Within DD-PBE0 on HSE06 geometries, a defect pair of the Mg vacancy and a Sc substitutional on Mg in rock-salt magnesium oxide (charge +1, spin 1, about C2v symmetry, nucleus: Mg with 6 O at 2.06 to 2.12 Å, 2.12 Å from the atom with the most spin) (remark: HSE06, which gave the structure, may spread the hole too far) is found to have a ²⁵Mg quadrupolar coupling constant CQ of -2.94 MHz and a Voronoi atomic spin population ρ of -0.009 electrons.